Computed values

We ran DFT (PBEsol) on RhBaTeO6 (P312) and found that its electron spin polarization in an energy window around E_F is -85.02 % and its maximum atom-resolved spin moment is 0.574 μB.
When ReCsCl6 (R-3m) (at 1 gigapascals) is calculated with r2SCAN meta-GGA, the electron spin polarization in an energy window around E_F is 100 % and the maximum atom-resolved spin moment is 1.669 μB.
When Ce2Cu2AlGa5 (Amm2) is calculated with DFT (PBEsol) (remark: doubtful), the electron spin polarization in an energy window around E_F is 59.68 %.
We ran DFT (PBEsol) on Cu2SrAsF8 (P-1) and found that its electron spin polarization in an energy window around E_F is -94.09 % and its maximum atom-resolved spin moment is 0.404 μB.
We ran r2SCAN meta-GGA on Al6ZnMgEu2 (C222) ((100) in-plane biaxial strain of +1.5%) and found that its electron spin polarization in an energy window around E_F is 54.13 %, its maximum atom-resolved spin moment is 6.904 μB, its elastic strain energy is 3.973 meV/atom and its mean in-plane normal stress in the tension-positive convention is 1.930 GPa.
When Sn3V2S6Se4 (P3m1) is calculated with SCAN+rVV10, the electron spin polarization in an energy window around E_F is 66.04 % and the maximum atom-resolved spin moment is 1.430 μB.
When CrCa6SO7 (F-43m) is calculated with MS-PBEl, the electron spin polarization in an energy window around E_F is 99.94 % and the maximum atom-resolved spin moment is 2.115 μB.
When RuLuSr2O6 (P4/mmm) is calculated with DFT (PBEsol) (remark: not the ground state; doubtful), the electron spin polarization in an energy window around E_F is 47.90 %.
We ran DFT (PBEsol) on RuCuCe2Si2 (P-4m2) and found that its electron spin polarization in an energy window around E_F is 37.66 % and its maximum atom-resolved spin moment is 0.395 μB.
When GaTlCr4 (P4/nmm) is calculated with r2SCAN meta-GGA (remark: doubtful), the electron spin polarization in an energy window around E_F is -1.58 % and the maximum atom-resolved spin moment is 3.246 μB.
We ran DFT (PBEsol) on Ru2CeAs2 (I4/mmm) and found that its electron spin polarization in an energy window around E_F is 46.15 % and its maximum atom-resolved spin moment is 0.324 μB.
We ran OFR2 on Cu7Nb (Fm-3m) ((001) in-plane biaxial strain of +1.6%) and found that its electron spin polarization in an energy window around E_F is 33.65 %.
We ran r2SCAN meta-GGA on Ti2MoNbO8 (C222) ((001) in-plane biaxial strain of -1.5%) and found that its electron spin polarization in an energy window around E_F is 77.21 %, its maximum atom-resolved spin moment is 2.170 μB, its elastic strain energy is 3.188 meV/atom and its mean in-plane normal stress in the tension-positive convention is -2.539 GPa.
We ran r2SCAN meta-GGA on Ag2RhSrF8 (I-4m2) and found that its electron spin polarization in an energy window around E_F is 88.23 % and its maximum atom-resolved spin moment is 0.997 μB.
When IrMnLiO6 (P-31c) is calculated with v2-sregTM (remark: doubtful), the electron spin polarization in an energy window around E_F is -28.59 % and the maximum atom-resolved spin moment is 2.415 μB.
We ran HLE17 on Ba3Fe2GeO9 (P-3m1) and found that its electron spin polarization in an energy window around E_F is -33.15 % and its maximum atom-resolved spin moment is 3.570 μB.
We ran r2SCAN meta-GGA on Pb4MnNi3La2 (P-4m2) (remark: not the ground state; doubtful) and found that its electron spin polarization in an energy window around E_F is -4.42 %.
When Bi2Eu3 (R-3c) is calculated with DFT (PBEsol), the electron spin polarization in an energy window around E_F is 99.82 %, the arithmetic mean of the Voigt and Reuss shear moduli is 4.55 GPa, the polycrystalline Young's modulus (Hill) is 12.84 GPa, the C11 is 41.76 GPa, the C12 is 28.84 GPa and the C13 is 21.22 GPa.
We ran SCAN+rVV10 on CrNb3N4 (R-3m) and found that its electron spin polarization in an energy window around E_F is 1.64 %.
When ReKF6 (Fm-3m) (under uniaxial strain of +1% in the [110] direction) is calculated with DFT (PBEsol), the electron spin polarization in an energy window around E_F is 100 %, the maximum atom-resolved spin moment is 1.523 μB, the elastic strain energy is -0.008 meV/atom and the applied uniaxial stress (σ > 0 for tension) is 0.040 GPa.
When Al2MnFe4 (R-3m) (at 2 gigapascals) is calculated with DFT (PBEsol), the electron spin polarization in an energy window around E_F is -8.62 % and the maximum atom-resolved spin moment is 2.169 μB.
We ran HSE06 hybrid DFT on Cu2Ag2EuBaGe4 (C222) (+2% strain along the [001] axis, no transverse cell relaxation) and found that its electron spin polarization in an energy window around E_F is 1.52 % and its maximum atom-resolved spin moment is 6.951 μB.
When MnFe3Pd3Ni (Pmm2) (+1.6% biaxial strain in the (001) plane) is calculated with r2SCAN meta-GGA, the electron spin polarization in an energy window around E_F is -57.28 %, the maximum atom-resolved spin moment is 3.915 μB, the elastic strain energy is 6.546 meV/atom and the mean in-plane normal stress in the tension-positive convention is 4.777 GPa.
When Cr5Ir (P4/mmm) is calculated with DFT (PBEsol), the electron spin polarization in an energy window around E_F is 6.79 % and the maximum atom-resolved spin moment is 0.413 μB.